Crystal  Space group  System  Theory  Remark  Result  expt.
wurtzite MgTe  P63mc  +5.4% shear strain between [1-100] and [11-20]  r2SCAN+rVV10  -  hole mass (harmonic mean over directions) 0.562 m_e; energy relative to the unstrained cell 3.801 meV/atom; shear stress 0.675 GPa  -
monoclinic ZnCdGe₂P₂As₂  C2, no. 5  sheared by +4.5% between the [010] and [100] axes  GLLB-SC  -  theoretical smallest direct gap 0.719 eV  -
Ru2Pt2PdMn2Ni  C2/m  -  GGA-PBEsol  -  bulk modulus 243 GPa  -
monoclinic Ru₃Co₂Al₅  P2/m, no. 10  -  r²SCAN  -  formation energy -0.66 eV per atom  -
cubic RbVN₂  Fd-3m, no. 227  same cell size and shape as CsVN₂  SG4  doubtful  hole mass (harmonic mean over directions) 0.259 m_e  -
monoclinic C₁₀H₂I₂O₂S₂  P2₁/c, no. 14  -  rVV10  doubtful  hole mass (harmonic mean over directions) 1.371 m_e  -
AuNi2IO6  R3  -  GGA-PBEsol  -  lowest optical phonon at the zone centre (negative if imaginary) -36.79 cm⁻¹  -
tetragonal MnFe₇  I4/mmm, no. 139  -  GGA-PBEsol  -  lattice constant a 3.941 Å; lattice constant c 11.12 Å; density 8.577 g/cm³; mean distance to the nearest neighbour 2.407 Å; shortest distance from Fe to its first shell of neighbours 2.403 Å; longest distance from Fe to its first shell of neighbours 2.422 Å  -
orthorhombic Sc₄SnSe₃  Cmmm, no. 65  same cell size and shape as Sc₄GeSe₃  MS2  -  density of states within about 0.2 eV of the Fermi level 0.410 states/eV per atom  -
In3Ga5N7Sb  Pm  -  r²SCAN  -  density 6.068 g/cm³; mean distance to the nearest neighbour 2.040 Å; lattice constant a 5.504 Å; lattice constant b 3.253 Å; lattice constant c 13.95 Å; β of the conventional cell 90.90 °  -
tetragonal Mn₂FePtPd₂  P4mm, no. 99  -  MACE-MPA-0 (machine-learned potential)  not the ground state  shear modulus (Hill average) 62.02 GPa; Young's modulus (Hill average) 164.5 GPa; elastic constant C11 220.1 GPa; elastic constant C12 93.24 GPa; elastic constant C13 148.2 GPa; elastic constant C33 220.3 GPa  -
hexagonal Pd₇AuIn₄  P-6m2, no. 187  -  PET-OMat-S (machine-learned potential)  -  volume 17.5 Å³ per atom  -
tetragonal Sc₅OsPd₄  P4/mmm, no. 123  -  SevenNet-l3i5 (machine-learned potential)  -  volume 17.9 Å³ per atom  -
tetragonal Rh₄NiAgZn₆  I4/mmm, no. 139  -  MACE-MPA-0 (machine-learned potential)  -  lowest optical phonon at the zone centre (negative if imaginary) 72.82 cm⁻¹  -
scheelite-type LiLuF₄  -  -  GGA-PBEsol  -  onset of strong absorption (10 per μm) 8.219 eV; reflectance at 589 nm 5.091 %; refractive index at 589 nm 1.583; extinction coefficient at 589 nm 0.000; refractive index at 193 nm 1.756; extinction coefficient at 193 nm 0.000  refractive index = 1.46 (single crystal, at 1000 nm, in the basal plane)
hexagonal LaGe₃  P6₃/mmc, no. 194  -  r²SCAN  doubtful  density of states within about 0.2 eV of the Fermi level 0.321 states/eV per atom  -
rhombohedral C₃H₁₂GaN  R3m, no. 160  -  r2SCAN+D3(BJ)  -  hole mass (harmonic mean over directions) 1.917 m_e  -
SnAu2InBi  P3m1  -  GGA-PBEsol  -  density of states within about 0.2 eV of the Fermi level 0.392 states/eV per atom  -
gamma-Ge₃N₄  -  -2.4% biaxial strain parallel to (110), zero out-of-plane strain  r²SCAN  -  hole mass (harmonic mean over directions) 0.871 m_e; median energy of the optical transitions 8.975 eV; energy relative to the unstrained cell 25.05 meV/atom; mean in-plane stress, positive in tension -17.12 GPa  -
monoclinic CCl₃F₃Ge  C2/m, no. 12  -  BEEF-vdW  -  theoretical smallest direct gap 4.841 eV  -
orthorhombic Ba₂SrY₃Ag₃Sn₃  Imm2, no. 44  -  SevenNet-0 (machine-learned potential)  -  formation energy -0.45 eV per atom  -
orthorhombic BaSrRu₂O₆  Imm2, no. 44  +0.75% strain applied along the [001] axis  GGA-PBEsol  -  density of states within about 0.2 eV of the Fermi level 0.506 states/eV per atom; spin polarisation near the Fermi level -7.67 %; largest spin moment on one atom 1.157 μB; energy relative to the unstrained cell 0.454 meV/atom; uniaxial stress, positive in tension 1.611 GPa  -
BaPbSnO4  Cmc21  -  SevenNet-0 (machine-learned potential)  -  formation energy -1.85 eV per atom  -
hexagonal CdIn₂HfO₆  P-6m2, no. 187  -  r²SCAN  -  reflectance at 589 nm 11.97 %; refractive index at 589 nm 2.045; extinction coefficient at 589 nm 0.143; refractive index at 193 nm 2.090; extinction coefficient at 193 nm 0.744  -